Computed values

- ordered In₀.₇₅Al₀.₂₅As (space group No. 215), Zn on the Al site, an ordered alloy: DD-RSH-CAM + a hydrogenic model with r²SCAN's band mass (remark: spin-orbit coupling matters here, and is left out; this method missed its lab check) (0/-) acceptor level above the valence band 0.04 eV, (0/-) acceptor level below the conduction band 1.11 eV
- Tl atom inserted into amorphous Si₃N₄, charge +2, Fermi level at mid-gap, mean over cells' lowest sites: PBEsol on r²SCAN geometries (remark: not checked against measurements; a learned potential made the glass; charge or spin leaves the guest in some cells; the guest binds to a flaw of the glass in some cells; the glass settled further in some cells) solution energy with bulk thallium as the reference state 3.09 eV, solution energy with a gas-phase Tl atom as reference 0.71 eV
- reconstructed hydroxylated hexagonal La₂O₃(0001) (OH-terminated) with 2.5 OH/nm² replaced by Cl, reaction OH(surface) + HCl(g) → Cl(surface) + H2O(g), 1.20 nm² cell: RPBE//r²SCAN+rVV10 (remark: not checked against measurements) coverage-averaged reaction energy, 0 → this coverage -0.86 eV, mean energy of reaction for raising the coverage from 0.8 per nm² to this value -0.77 eV
- RuAl (ruthenium monoaluminide) (space group No. 221), antiphase domain boundary on (110), with a shift of 1/2[1-11], after sliding sideways from the ideal structure: DFT (r2SCAN) (remark: this method missed its lab check) planar fault energy 610 mJ/m²
- amorphous oxide with a metal composition of In:Ga:Zn = 2:1:2, Ga atom (neighbours O at 1.88, 1.91 and 1.94 Å; nearest metal In at 2.99 Å; 1.81 Å from the defect) with the most spin in its sphere at an O vacancy holding one H (charge 0; as H on metal; the missing O was bonded to 3 In and 1 Ga; nearest metals Ga at 1.8 Å, In at 2.4 Å, In at 2.5 Å, In at 2.6 Å and Ga at 3.4 Å): DFT (r2SCAN) (remark: a learned potential made the glass; it may ionize in a larger cell; this form is never the stable one in HSE06) N_s↑ − N_s↓ in the atom's PAW sphere 0.181 electrons, p-orbital spin population in the atom's PAW sphere 0.131 electrons, on-site d spin population (PAW sphere) -0.003 electrons
- zinc-blende GaAs (space group F-43m), B on Ga's site next to interstitial H, charge 0, C3v symmetry, local vibrational mode: the 3rd highest of 4, 2-fold degenerate: DFT (r2SCAN) (remark: less sure, as it changed much in a smaller cell) harmonic wavenumber ν̃ 515 cm-1, harmonic vibrational frequency of the deuterated defect (H → D) 483 cm-1, ω_harm (defect B: ¹¹B → ¹⁰B) 536 cm-1
- a-Si₂N₂O with mixed termination (1.7 NH₂ + 3.4 OH + 3.4 NH per nm²), reaction N-H* + AsH3 → N-AsH2* + H2, 1.18 nm² cell: ωB97M-V//r²SCAN+rVV10 (remark: not checked against measurements; its edge-sharing tetrahedra may be unusually reactive; one patch of a glass that a learned potential made; the slab has a lower form) reaction energy from the separated reactants to the adsorbed products 0.39 eV, energy of the separated products relative to the separated reactants 0.43 eV, energy cost of desorbing the volatile by-product 0.04 eV
- H interstitial in amorphous InGaZnO₄, 168-atom sample no. 5, Fermi level at the conduction band minimum, against ½H2: DFT (r2SCAN) (remark: a learned potential made the glass; the activation energy is too high, to judge by measurements) E_f + E_m (lowest formation energy, long-range migration barrier), q = +1 0.08 eV
- gas-phase dissociative electron attachment e⁻ + GeMe3(OtBu) → GeMe3 + OtBu⁻: r²SCAN-D4//ωB97X-D3(BJ) (remark: not checked against measurements) 0 K thermochemical limit for the reaction 2.06 eV
- the reaction CH2* → CH* + H* on Si-terminated tetragonal MoSi2(112): RPBE//rev-vdW-DF2 activation energy from the adsorbed reactant 0.82 eV
- amorphous oxide with a metal composition of In:Ga:Zn = 2:1:1, O atom (bonded to 1 In, 1 Ga and 1 Zn; 2.76 Å from the defect) at an O vacancy holding one H (charge +1; as H on metal; the missing O was bonded to 2 In, 1 Ga and 1 Zn; nearest metals In at 2.1 Å, Zn at 2.2 Å, In at 2.2 Å, Ga at 2.5 Å and Zn at 3.0 Å): LAK on r²SCAN geometries (remark: such values missed their lab check; a learned potential made the glass) ¹⁷O QCC (C_Q) 5.52 MHz
- fragmentation of gaseous SiOI⁺ to SiO⁺ and a neutral I atom: ωB97M-V//ωB97X-D3(BJ) (remark: not checked against measurements) fragmentation energy at 0 K 3.14 eV
- Hf(OEt)4 adsorbed on Si(100)-(2×1), with one Cl on each dimer atom, coverage 0.42 per nm², intact: ωB97M-V//r²SCAN+rVV10 (remark: not checked against measurements; counts from the monomer, though the vapour can be largely dimers; at best metastable, as a reacted form is lower in r2SCAN+rVV10) adsorbate binding energy E_b (more negative = stronger binding) -0.72 eV
- H-transfer step from adsorbed RuO₃(OH) to the Ru(101̄1) surface, RuO₃(OH)* → RuO₄* + H*: r²SCAN+rVV10//rev-vdW-DF2 (remark: the same calculation in rev-vdW-DF2 missed its lab check; a bond is so stretched that an adsorbate may be little more than its pieces; the barrier may be far too high, as the path may not begin at the reactant's lowest pose) activation energy from the adsorbed reactant 1.42 eV
- isolated neutral B–Au diatomic system, lowest electronic state found, head-on collision, by centre-of-mass energy: scalar-relativistic r²SCAN (remark: not checked against measurements) internuclear separation at closest approach for E = 1 eV 1.420 angstrom, internuclear separation at closest approach for E = 3 eV 1.363 angstrom, internuclear separation at closest approach for E = 10 eV 1.236 angstrom, internuclear separation at closest approach for E = 30 eV 1.060 angstrom, internuclear separation at closest approach for E = 100 eV 0.838 angstrom, internuclear separation at closest approach for E = 300 eV 0.634 angstrom
- AlMe2Cl adsorbed on fluorinated monoclinic ZrO2(001), with 7.5 bridging F per nm², coverage 0.93 per nm², intact: r²SCAN+rVV10 shortest interfacial Cl-Zr bond, adsorbate Cl to substrate Zr 2.63 angstrom, shortest interfacial Al-O bond, adsorbate Al to substrate O 1.86 angstrom, maximum adsorption-induced Al–Cl bond length change 0.200 angstrom, maximum adsorption-induced Al–C bond length change 0.015 angstrom